Relaxed structures from a DFT study of Y on B's site at the coherent twin boundary on (111) in BAs (F-43m); a rotation twin

They can include metastable forms, forms that only their symmetry keeps from distorting, and reference structures, such as a clean host or a free molecule. Many lattices were held, and may come from another functional. Learned potentials proposed many of the starting structures, and made any amorphous part.

A periodic cell with the fault and a point defect at one site (144 As, 143 B and 1 Y atoms), relaxed in r2SCAN:
288
Lattice="10.1538 -5.8623 0 0 11.7246 0 0 0 33.2042" pbc="T T T"
As 8.417 -2.907 2.015
As 5.12 2.956 2.015
As 1.692 8.742 2.015
As 3.406 -0.014 2.078
As 6.769 0.006 2.051
As 10.147 -0.004 2.051
As 8.467 2.927 2.051
As 1.692 2.956 2.078
As 10.131 5.849 2.078
As 3.39 5.858 2.051
As 6.768 5.868 2.051
As 5.07 8.789 2.051
B 10.061 -3.855 2.737
B 8.451 -0.965 2.749
B 10.147 1.938 2.749
B 3.477 2.007 2.737
B 6.785 1.956 2.749
B 5.087 4.898 2.749
B 3.39 7.801 2.749
B 6.752 7.818 2.749
B 1.692 10.64 2.737
B 5.092 -0.987 2.761
B 1.692 4.903 2.76
B 8.445 4.875 2.76
Y 1.692 0.977 4.493
As 9.707 -3.651 4.804
As 5.078 -0.979 4.832
As 8.408 -0.911 4.83
As 10.123 1.875 4.83
As 6.852 1.967 4.83
As 3.831 2.211 4.803
As 1.692 4.887 4.831
As 8.459 4.883 4.832
As 5.13 4.951 4.83
As 3.415 7.737 4.83
As 6.685 7.829 4.83
As 1.692 10.232 4.804
B 6.761 -1.95 5.521
B 10.082 -1.822 5.541
B 5.227 0.973 5.541
B 8.461 0.977 5.527
B 10.075 3.78 5.541
B 6.777 3.912 5.521
B 3.456 4.04 5.541
B 1.692 6.829 5.521
B 5.077 6.839 5.527
B 8.311 6.835 5.541
B 3.463 9.642 5.541
As 1.692 0.977 7.436
As 6.765 -1.952 7.594
As 10.149 -1.943 7.599
As 5.089 0.975 7.599
As 8.461 0.977 7.597
As 3.389 3.919 7.599
As 6.773 3.91 7.594
As 10.146 3.898 7.599
As 1.692 6.834 7.594
As 5.077 6.839 7.597
As 8.449 6.837 7.599
As 3.392 9.76 7.599
B 0.023 0.013 8.242
B 3.362 0.013 8.242
B 1.692 2.905 8.242
B 8.457 -2.928 8.279
B 6.774 -0.001 8.292
B 10.152 0.004 8.292
B 5.082 2.934 8.279
B 8.459 2.927 8.293
B 3.386 5.866 8.292
B 6.765 5.862 8.292
B 1.692 8.788 8.279
B 5.08 8.79 8.293
As 0.004 0.002 10.347
As 3.382 0.002 10.347
As 1.693 2.927 10.347
As 5.079 -2.932 10.381
As 8.462 -2.931 10.373
As 6.771 -0.001 10.381
As 5.077 2.931 10.373
As 8.46 2.93 10.381
As 0.001 5.864 10.381
As 3.385 5.865 10.381
As 6.768 5.861 10.381
As 1.693 8.793 10.373
B 8.466 -4.888 11.062
B 6.771 -1.955 11.072
B 3.385 -1.949 11.062
B 1.692 0.977 11.052
B 5.072 0.975 11.062
B 8.462 0.977 11.075
B 0.004 3.905 11.062
B 3.38 3.905 11.062
B 6.767 3.907 11.072
B 1.692 6.841 11.072
B 5.077 6.839 11.075
B 0 9.776 11.062
As 8.464 -4.885 13.132
As 3.384 -1.951 13.132
As 6.771 -1.954 13.138
As 1.693 0.977 13.124
As 5.075 0.977 13.132
As 8.462 0.977 13.14
As 0.002 3.907 13.132
As 3.383 3.907 13.132
As 6.769 3.908 13.138
As 1.693 6.841 13.138
As 5.077 6.84 13.14
As 0.001 9.773 13.132
B 6.771 -3.909 13.826
B 1.693 -0.974 13.822
B 5.077 -0.976 13.824
B 8.464 -0.978 13.826
B 0.002 1.953 13.822
B 3.383 1.953 13.822
B 6.768 1.953 13.826
B 1.693 4.885 13.824
B 5.075 4.884 13.826
B 8.462 4.886 13.824
B 0 7.819 13.826
B 3.385 7.819 13.826
As 6.771 -3.908 15.896
As 1.693 -0.976 15.894
As 5.077 -0.976 15.896
As 8.463 -0.977 15.897
As 0.001 1.954 15.894
As 3.384 1.954 15.894
As 6.769 1.954 15.897
As 1.693 4.885 15.896
As 5.076 4.885 15.897
As 8.462 4.886 15.896
As 0.001 7.818 15.897
As 3.385 7.818 15.897
B 5.078 -2.931 16.586
B 8.463 -2.932 16.587
B 0.001 0 16.586
B 3.384 0 16.586
B 6.77 0 16.586
B 1.692 2.931 16.586
B 5.076 2.931 16.587
B 8.461 2.932 16.586
B 0.001 5.863 16.586
B 3.384 5.863 16.586
B 6.769 5.862 16.586
B 1.693 8.795 16.587
As 5.077 -2.931 18.658
As 8.462 -2.931 18.658
As 0 0 18.658
As 3.385 0 18.658
As 6.77 0 18.658
As 1.693 2.931 18.657
As 5.077 2.931 18.658
As 8.462 2.931 18.658
As 0 5.863 18.658
As 3.385 5.863 18.658
As 6.769 5.862 18.658
As 1.693 8.794 18.658
B 8.462 -4.885 19.349
B 3.385 -1.954 19.349
B 6.77 -1.954 19.349
B 1.692 0.977 19.348
B 5.077 0.977 19.349
B 8.462 0.977 19.349
B 0 3.908 19.348
B 3.384 3.908 19.349
B 6.769 3.908 19.349
B 1.692 6.84 19.349
B 5.077 6.839 19.349
B 0 9.771 19.349
As 8.462 -4.885 21.42
As 3.385 -1.954 21.42
As 6.769 -1.954 21.42
As 1.693 0.977 21.42
As 5.077 0.977 21.42
As 8.462 0.977 21.42
As 0 3.908 21.42
As 3.385 3.908 21.42
As 6.769 3.908 21.42
As 1.692 6.839 21.42
As 5.077 6.839 21.42
As 0 9.771 21.42
B 6.769 -3.908 22.111
B 1.692 -0.977 22.11
B 5.077 -0.977 22.111
B 8.462 -0.977 22.111
B 0 1.954 22.11
B 3.385 1.954 22.11
B 6.769 1.954 22.111
B 1.692 4.885 22.111
B 5.077 4.885 22.111
B 8.462 4.885 22.111
B 0 7.816 22.111
B 3.385 7.816 22.111
As 6.769 -3.908 24.181
As 1.692 -0.977 24.18
As 5.077 -0.977 24.182
As 8.462 -0.977 24.181
As 0 1.954 24.18
As 3.385 1.954 24.18
As 6.769 1.954 24.181
As 1.692 4.885 24.181
As 5.077 4.885 24.181
As 8.462 4.885 24.181
As 0 7.816 24.181
As 3.385 7.816 24.181
B 5.077 -2.932 24.873
B 8.462 -2.932 24.873
B 0.001 0 24.872
B 3.384 0 24.872
B 6.77 0 24.873
B 1.692 2.93 24.872
B 5.076 2.931 24.873
B 8.461 2.931 24.873
B 0 5.862 24.873
B 3.385 5.862 24.873
B 6.769 5.862 24.873
B 1.692 8.794 24.873
As 5.077 -2.932 26.966
As 8.462 -2.932 26.966
As 0.001 0 26.964
As 3.383 0 26.964
As 6.769 -0.001 26.966
As 1.692 2.929 26.964
As 5.076 2.93 26.967
As 8.461 2.93 26.966
As 0 5.862 26.965
As 3.384 5.862 26.965
As 6.769 5.861 26.965
As 1.692 8.794 26.967
B 6.77 -3.909 27.662
B 1.692 -0.976 27.662
B 5.075 -0.976 27.658
B 8.462 -0.978 27.662
B 0.001 1.953 27.662
B 3.383 1.953 27.662
B 6.769 1.953 27.662
B 1.692 4.883 27.658
B 5.076 4.885 27.662
B 8.463 4.886 27.658
B 0 7.817 27.662
B 3.385 7.817 27.662
As 6.769 -3.909 29.73
As 1.692 -0.977 29.732
As 5.073 -0.976 29.723
As 8.461 -0.978 29.73
As 0 1.953 29.731
As 3.383 1.953 29.731
As 6.769 1.953 29.73
As 1.692 4.881 29.723
As 5.077 4.884 29.73
As 8.464 4.886 29.723
As 0 7.815 29.73
As 3.384 7.815 29.73
B 8.464 -4.887 30.421
B 3.384 -1.952 30.421
B 6.763 -1.951 30.411
B 1.692 0.976 30.426
B 5.074 0.975 30.421
B 8.461 0.976 30.421
B 0.002 3.906 30.421
B 3.382 3.906 30.421
B 6.775 3.911 30.411
B 1.692 6.831 30.411
B 5.077 6.839 30.421
B 0 9.773 30.421
As 8.46 -4.882 32.494
As 10.149 -1.956 32.494
As 6.756 -1.948 32.476
As 1.692 0.976 32.504
As 5.077 0.98 32.494
As 8.461 0.976 32.492
As 3.388 3.906 32.494
As 6.781 3.915 32.476
As 1.692 6.824 32.476
As 5.076 6.838 32.492
As 0.002 9.767 32.494
As 3.381 9.767 32.494
B 8.44 -2.92 33.16
B 0.004 0.002 33.195
B 3.379 0.002 33.195
B 6.766 0.001 33.182
B 1.692 2.925 33.195
B 5.097 2.943 33.159
B 8.464 2.932 33.182
B -0.001 5.858 33.182
B 3.385 5.858 33.182
B 6.772 5.864 33.182
B 1.692 8.768 33.159
B 5.073 8.794 33.182

A periodic cell with the fault and a point defect at one site (144 As, 143 B and 1 Y atoms), relaxed in r2SCAN:
288
Lattice="10.1538 -5.8623 0 0 11.7246 0 0 0 33.2042" pbc="T T T"
As 8.392 -2.913 1.939
As 1.673 8.725 1.939
As 3.375 -0.01 2.02
As 6.745 0 2.034
As 10.133 -0.016 2.028
As 1.678 2.929 2.02
As 5.039 2.91 2.044
As 8.437 2.917 2.034
As 3.371 5.842 2.034
As 6.744 5.85 2.034
As 10.136 5.853 2.017
As 5.051 8.784 2.028
B 10.078 -3.862 2.579
B 1.693 10.661 2.579
B 5.061 -0.988 2.731
B 8.433 -0.976 2.72
B 10.133 1.935 2.711
B 6.739 1.952 2.737
B 1.674 4.878 2.731
B 5.059 4.862 2.737
B 8.447 4.878 2.708
B 3.371 7.793 2.72
B 6.741 7.809 2.711
B 3.35 1.935 2.765
As 9.817 -3.566 4.554
As 1.82 10.285 4.554
As 5.08 -0.975 4.813
As 8.407 -0.906 4.816
As 10.118 1.898 4.799
As 6.728 1.965 4.818
As 5.065 4.845 4.818
As 1.695 4.887 4.813
As 8.46 4.885 4.779
As 3.418 7.735 4.816
As 6.702 7.814 4.799
As 3.252 1.878 4.856
B 8.39 -4.823 5.458
B 6.761 -1.95 5.508
B 10.101 -1.813 5.508
B 5.024 0.988 5.511
B 8.403 1.005 5.503
B 3.367 3.858 5.511
B 6.765 3.906 5.511
B 1.691 6.831 5.508
B 5.072 6.776 5.504
B 0.018 9.678 5.458
B 3.48 9.655 5.508
Y 0.852 0.492 5.802
As 8.496 -4.842 7.592
As 3.414 -1.944 7.597
As 6.787 -1.932 7.587
As 5.109 0.989 7.599
As 8.483 0.998 7.58
As 0.023 3.929 7.597
As 3.411 3.93 7.599
As 6.793 3.922 7.585
As 1.72 6.843 7.587
As 5.106 6.848 7.58
As 0.055 9.778 7.592
As 1.871 1.08 7.991
B 5.105 -2.923 8.286
B 8.484 -2.895 8.292
B 6.801 0.025 8.289
B 5.102 2.945 8.295
B 8.488 2.955 8.278
B 0.021 5.883 8.286
B 3.422 5.878 8.289
B 6.803 5.873 8.278
B 1.735 8.796 8.292
B 0.066 0.038 8.376
B 3.5 -0.017 8.414
B 1.735 3.04 8.414
As 5.11 -2.922 10.387
As 8.492 -2.912 10.392
As 0.022 0.012 10.441
As 6.804 0.017 10.388
As 5.101 2.945 10.395
As 8.49 2.95 10.381
As 0.025 5.886 10.387
As 3.417 5.883 10.388
As 6.8 5.877 10.381
As 1.725 8.81 10.392
As 3.458 -0.012 10.476
As 1.719 3 10.476
B 8.481 -4.866 11.096
B 3.423 -1.963 11.12
B 6.798 -1.938 11.083
B 1.733 1 11.114
B 5.129 0.996 11.12
B 8.49 0.997 11.081
B 0.012 3.945 11.12
B 3.428 3.943 11.12
B 6.796 3.923 11.08
B 1.721 6.856 11.083
B 5.109 6.854 11.081
B 0.027 9.777 11.096
As 8.482 -4.868 13.161
As 3.412 -1.956 13.175
As 6.793 -1.939 13.155
As 1.721 0.993 13.174
As 5.115 0.996 13.176
As 8.487 0.994 13.154
As 0.013 3.931 13.175
As 3.421 3.93 13.176
As 6.796 3.923 13.153
As 1.718 6.852 13.154
As 5.105 6.852 13.154
As 0.026 9.779 13.162
B 6.791 -3.893 13.847
B 5.103 -0.965 13.85
B 1.716 4.9 13.85
B 8.486 4.899 13.843
B 0.025 7.826 13.847
B 1.718 -0.968 13.85
B 8.478 -0.958 13.854
B 0.021 1.97 13.85
B 3.415 1.971 13.855
B 6.801 1.972 13.854
B 5.109 4.902 13.854
B 3.41 7.819 13.854
As 6.788 -3.897 15.915
As 1.712 -0.969 15.917
As 5.098 -0.968 15.917
As 8.476 -0.963 15.919
As 0.018 1.965 15.917
As 3.407 1.965 15.92
As 6.793 1.967 15.92
As 1.712 4.897 15.917
As 5.101 4.898 15.92
As 8.481 4.896 15.914
As 0.02 7.825 15.915
As 3.405 7.821 15.919
B 5.095 -2.923 16.604
B 8.478 -2.92 16.603
B 0.018 0.009 16.602
B 3.403 0.009 16.603
B 6.786 0.012 16.607
B 1.71 2.941 16.603
B 5.098 2.942 16.605
B 8.483 2.942 16.605
B 0.017 5.872 16.604
B 3.404 5.869 16.607
B 6.79 5.873 16.605
B 1.711 8.8 16.603
As 5.09 -2.925 18.671
As 8.474 -2.924 18.671
As 0.013 0.006 18.67
As 3.398 0.006 18.671
As 6.781 0.007 18.673
As 1.705 2.938 18.671
As 5.091 2.938 18.672
As 8.476 2.938 18.672
As 0.013 5.869 18.671
As 3.398 5.867 18.673
As 6.784 5.87 18.672
As 1.705 8.799 18.671
B 8.474 -4.879 19.358
B 3.396 -1.949 19.358
B 6.781 -1.948 19.358
B 1.704 0.982 19.357
B 5.088 0.983 19.359
B 8.473 0.983 19.358
B 0.011 3.914 19.358
B 3.397 3.913 19.359
B 6.782 3.914 19.358
B 1.704 6.844 19.358
B 5.089 6.845 19.358
B 0.013 9.776 19.358
As 8.468 -4.883 21.425
As 3.39 -1.952 21.425
As 6.775 -1.951 21.425
As 1.698 0.979 21.425
As 5.082 0.98 21.425
As 8.467 0.98 21.426
As 0.006 3.911 21.425
As 3.391 3.91 21.425
As 6.776 3.911 21.425
As 1.698 6.842 21.425
As 5.083 6.842 21.426
As 0.006 9.773 21.425
B 6.774 -3.906 22.112
B 1.697 -0.975 22.112
B 5.081 -0.975 22.112
B 8.466 -0.975 22.112
B 0.005 1.956 22.112
B 3.389 1.956 22.112
B 6.774 1.956 22.112
B 1.697 4.887 22.112
B 5.082 4.887 22.112
B 8.467 4.887 22.112
B 0.005 7.819 22.112
B 3.389 7.818 22.112
As 10.153 -3.91 24.178
As 5.076 -0.978 24.178
As 8.461 -0.978 24.178
As 3.384 1.953 24.177
As 6.768 1.953 24.178
As 1.691 4.884 24.178
As 5.076 4.884 24.177
As 8.46 4.884 24.178
As -0.001 7.816 24.178
As 3.384 7.815 24.178
As 6.769 7.815 24.178
As 1.691 10.747 24.178
B 8.459 -2.933 24.867
B 3.381 -0.001 24.865
B 6.767 -0.001 24.865
B 10.152 -0.002 24.865
B 1.69 2.928 24.865
B 5.075 2.929 24.867
B 8.459 2.929 24.866
B 3.383 5.86 24.865
B 6.767 5.86 24.866
B 10.151 5.86 24.867
B 1.69 8.792 24.867
B 5.075 8.792 24.865
As 8.453 -2.936 26.956
As 3.374 -0.004 26.952
As 6.76 -0.004 26.953
As 10.146 -0.006 26.953
As 1.684 2.923 26.952
As 5.069 2.927 26.956
As 8.453 2.926 26.954
As 3.377 5.856 26.953
As 6.76 5.858 26.954
As 10.144 5.857 26.956
As 1.684 8.788 26.956
As 5.068 8.789 26.953
B 10.144 -3.914 27.648
B 5.064 -0.979 27.64
B 8.452 -0.981 27.646
B 3.375 1.949 27.648
B 6.761 1.949 27.648
B 10.144 1.948 27.647
B 1.684 4.875 27.64
B 5.069 4.88 27.648
B 8.451 4.879 27.647
B 3.376 7.81 27.646
B 6.759 7.811 27.647
B 1.682 10.743 27.648
As 10.139 -3.917 29.713
As 5.056 -0.98 29.7
As 8.445 -0.983 29.71
As 3.371 1.947 29.713
As 6.756 1.947 29.714
As 10.14 1.943 29.711
As 1.679 4.869 29.699
As 5.064 4.878 29.714
As 8.445 4.876 29.71
As 3.371 7.806 29.71
As 6.752 7.81 29.711
As 1.677 10.74 29.713
B 6.741 -1.954 30.381
B 10.139 -1.962 30.394
B 1.678 0.969 30.403
B 5.063 0.971 30.398
B 8.446 0.969 30.402
B 3.371 3.9 30.398
B 6.754 3.9 30.405
B 10.135 3.899 30.396
B 1.678 6.815 30.381
B 5.062 6.831 30.402
B 8.444 6.829 30.396
B 3.37 9.762 30.394
As 6.727 -1.95 32.44
As 1.674 6.802 32.44
As 10.128 -1.964 32.46
As 1.676 0.969 32.473
As 5.058 0.97 32.468
As 8.442 0.967 32.473
As 3.369 3.896 32.468
As 6.747 3.896 32.477
As 10.132 3.891 32.462
As 5.057 6.829 32.473
As 8.435 6.83 32.462
As 3.362 9.755 32.46
B 8.405 -2.922 33.1
B 1.671 8.741 33.1
B 3.372 -0.012 33.155
B 6.746 -0.005 33.16
B 10.134 -0.016 33.156
B 1.674 2.927 33.155
B 5.055 2.919 33.17
B 8.44 2.92 33.164
B 3.368 5.846 33.16
B 6.748 5.851 33.164
B 10.133 5.851 33.151
B 5.052 8.785 33.156

A periodic cell with the fault and a point defect at one site (144 As, 143 B and 1 Y atoms), relaxed in r2SCAN:
288
Lattice="10.1538 -5.8623 0 0 11.7246 0 0 0 33.2042" pbc="T T T"
As 8.412 -2.882 1.938
As 5.128 2.98 1.938
As 10.151 -5.851 2.019
As 5.067 -2.912 2.032
As 3.39 0.011 2.019
As 6.767 0.024 2.027
As 1.694 2.948 2.015
As 8.474 2.951 2.031
As 0 5.888 2.032
As 3.386 5.888 2.032
As 6.774 5.886 2.027
As 1.693 8.835 2.042
B 10.078 -3.867 2.578
B 3.462 1.995 2.578
B 6.756 -3.886 2.718
B 5.081 -0.96 2.729
B 8.456 -0.951 2.71
B 6.785 1.977 2.717
B 1.693 4.899 2.706
B 5.085 4.911 2.71
B 8.461 4.902 2.729
B 0.013 7.842 2.735
B 3.373 7.842 2.735
B 1.694 -0.939 2.763
As 9.691 -3.789 4.552
As 3.85 2.074 4.553
As 5.078 -0.982 4.812
As 8.432 -0.919 4.798
As 6.858 1.965 4.813
As 1.693 4.886 4.777
As 5.108 4.943 4.798
As 8.462 4.881 4.811
As 0.03 7.846 4.817
As 3.356 7.845 4.817
As 6.682 7.827 4.814
As 1.694 -0.826 4.854
B 6.763 -1.95 5.506
B 3.351 -1.915 5.509
B 10.066 -1.925 5.457
B 5.227 0.951 5.507
B 8.516 1.012 5.502
B 3.474 3.938 5.457
B 6.777 3.912 5.506
B 1.693 6.843 5.51
B 8.315 6.814 5.507
B 5.025 6.874 5.502
B 0.036 9.81 5.509
Y 1.694 1.946 5.801
As 6.759 -1.982 7.586
As 10.134 -2.007 7.591
As 5.084 0.946 7.595
As 8.47 0.947 7.579
As 3.404 3.855 7.59
As 6.779 3.881 7.585
As 10.149 3.872 7.598
As 1.692 6.81 7.584
As 5.069 6.808 7.579
As 8.456 6.808 7.595
As 3.391 9.734 7.598
As 1.693 0.769 7.991
B 8.443 -2.97 8.291
B 6.777 -0.03 8.284
B 5.096 2.893 8.291
B 8.467 2.89 8.287
B 0.008 5.826 8.276
B 3.377 5.826 8.276
B 6.763 5.832 8.284
B 1.693 8.763 8.294
B 5.072 8.752 8.287
B 3.459 -0.093 8.412
B 1.692 2.854 8.375
B 10.082 5.77 8.412
As 8.46 -2.968 10.391
As 6.777 -0.034 10.386
As 1.692 2.905 10.44
As 5.078 2.894 10.39
As 8.46 2.892 10.387
As 0.003 5.827 10.379
As 3.382 5.827 10.379
As 6.761 5.828 10.385
As 1.693 8.765 10.393
As 5.079 8.754 10.387
As 3.432 -0.058 10.474
As 10.107 5.804 10.474
B 6.77 -1.989 11.082
B 10.146 -1.982 11.095
B 1.692 0.928 11.112
B 5.103 0.948 11.118
B 8.465 0.941 11.079
B 3.392 3.88 11.095
B 6.768 3.874 11.082
B 10.145 3.853 11.118
B 1.692 6.807 11.078
B 5.073 6.803 11.079
B 8.435 6.81 11.118
B 3.394 9.715 11.118
As 6.768 -1.983 13.153
As 10.148 -1.982 13.16
As 1.692 0.943 13.172
As 8.464 0.946 13.152
As 5.091 0.954 13.174
As 3.389 3.881 13.16
As 6.77 3.879 13.153
As 10.152 3.865 13.174
As 1.692 6.807 13.151
As 5.074 6.808 13.152
As 8.447 6.816 13.174
As 3.386 9.728 13.174
B 10.149 -3.936 13.849
B 5.079 -1.006 13.848
B 8.458 -1.004 13.845
B 3.388 1.926 13.849
B 1.692 4.856 13.842
B 5.079 4.858 13.845
B 8.459 4.856 13.848
B 6.778 1.929 13.852
B 0 7.779 13.852
B 3.383 7.779 13.852
B 6.759 7.792 13.852
B 1.692 10.711 13.853
As 10.151 -3.93 15.916
As 5.077 -1.001 15.916
As 8.459 -1 15.914
As 3.386 1.932 15.915
As 6.774 1.933 15.917
As 1.691 4.861 15.912
As 5.078 4.863 15.914
As 8.459 4.862 15.916
As -0.001 7.788 15.918
As 3.383 7.788 15.918
As 6.763 7.795 15.918
As 1.691 10.722 15.918
B 8.458 -2.953 16.602
B 3.384 -0.022 16.601
B 6.769 -0.021 16.603
B 10.153 -0.025 16.603
B 1.691 2.909 16.601
B 5.079 2.91 16.601
B 8.463 2.909 16.605
B 3.384 5.837 16.603
B 6.768 5.841 16.603
B 10.152 5.84 16.601
B 1.691 8.768 16.603
B 5.073 8.771 16.605
As 8.46 -2.946 18.669
As 3.384 -0.015 18.669
As 6.768 -0.015 18.67
As 10.153 -0.017 18.67
As 1.691 2.916 18.669
As 5.077 2.916 18.669
As 8.462 2.916 18.671
As 3.383 5.845 18.67
As 6.768 5.847 18.67
As 10.153 5.847 18.669
As 1.691 8.777 18.67
As 5.074 8.778 18.671
B 6.767 -1.968 19.356
B 10.152 -1.969 19.357
B 1.691 0.963 19.356
B 5.076 0.963 19.356
B 8.461 0.962 19.357
B 3.384 3.893 19.357
B 6.769 3.894 19.357
B 1.691 6.824 19.356
B 5.075 6.824 19.357
B 8.46 6.825 19.356
B -0.001 9.756 19.357
B 3.383 9.756 19.357
As 6.768 -1.963 21.423
As 10.152 -1.963 21.424
As 1.691 0.969 21.423
As 5.076 0.969 21.424
As 8.461 0.968 21.424
As 3.384 3.9 21.424
As 6.769 3.9 21.424
As 1.691 6.83 21.423
As 5.076 6.83 21.424
As 8.461 6.831 21.424
As 0 9.762 21.423
As 3.383 9.762 21.423
B 10.153 -3.915 22.11
B 5.075 -0.984 22.11
B 8.46 -0.985 22.111
B 3.384 1.947 22.11
B 6.768 1.947 22.11
B 1.691 4.878 22.11
B 5.076 4.877 22.111
B 8.461 4.878 22.11
B -0.001 7.809 22.11
B 3.383 7.809 22.11
B 6.768 7.809 22.11
B 1.691 10.74 22.11
As 6.769 -3.909 24.176
As 5.076 -0.978 24.176
As 8.461 -0.978 24.177
As 0 1.954 24.176
As 3.384 1.954 24.176
As 6.769 1.953 24.176
As 1.692 4.884 24.176
As 5.077 4.884 24.177
As 8.462 4.884 24.176
As 0 7.815 24.176
As 3.384 7.815 24.176
As 1.692 10.746 24.175
B 8.461 -2.931 24.865
B 0.001 0.001 24.863
B 3.383 0.001 24.862
B 6.768 0 24.864
B 1.692 2.932 24.865
B 5.076 2.931 24.865
B 8.462 2.931 24.864
B 0 5.862 24.865
B 3.384 5.862 24.865
B 6.769 5.862 24.864
B 1.692 8.793 24.865
B 5.076 8.793 24.864
As 3.382 0.008 26.95
As 5.075 -2.924 26.952
As 8.461 -2.924 26.955
As 0.001 0.008 26.95
As 6.768 0.007 26.952
As 1.692 2.94 26.954
As 5.076 2.938 26.954
As 8.462 2.938 26.952
As 0 5.869 26.953
As 3.384 5.869 26.953
As 6.77 5.869 26.952
As 1.692 8.8 26.954
B 6.768 -3.9 27.645
B 1.692 -0.969 27.646
B 5.072 -0.967 27.639
B 8.461 -0.968 27.645
B 0 1.963 27.647
B 3.383 1.963 27.646
B 6.77 1.962 27.645
B 1.692 4.895 27.646
B 5.077 4.894 27.645
B 8.466 4.895 27.639
B 0 7.824 27.647
B 3.384 7.824 27.647
As 6.767 -3.893 29.708
As 1.692 -0.964 29.711
As 5.069 -0.96 29.698
As 8.459 -0.962 29.709
As 0.001 1.969 29.712
As 3.383 1.969 29.712
As 6.772 1.969 29.709
As 1.692 4.902 29.71
As 5.08 4.901 29.709
As 8.469 4.902 29.698
As 0.001 7.829 29.712
As 3.384 7.829 29.712
B 8.461 -4.871 30.393
B 3.383 -1.941 30.397
B 6.755 -1.932 30.379
B 1.692 0.991 30.401
B 5.077 0.992 30.393
B 8.462 0.992 30.401
B 0 3.926 30.395
B 3.385 3.926 30.394
B 6.783 3.93 30.38
B 1.693 6.854 30.403
B 5.077 6.854 30.401
B 0.002 9.784 30.397
As 6.746 -1.922 32.438
As 6.794 3.94 32.438
As 8.46 -4.86 32.459
As 3.382 -1.936 32.466
As 10.15 -1.929 32.461
As 1.693 0.993 32.471
As 5.08 1.002 32.459
As 8.462 0.997 32.472
As 3.39 3.933 32.461
As 1.693 6.863 32.475
As 5.078 6.86 32.472
As 0.004 9.788 32.466
B 8.427 -2.888 33.099
B 1.693 2.952 33.149
B 5.113 2.974 33.099
B 10.15 -5.847 33.154
B 5.071 -2.91 33.158
B 3.39 0.015 33.154
B 6.765 0.023 33.154
B 8.469 2.952 33.158
B 0.001 5.884 33.162
B 3.385 5.885 33.162
B 6.775 5.886 33.154
B 1.693 8.817 33.169
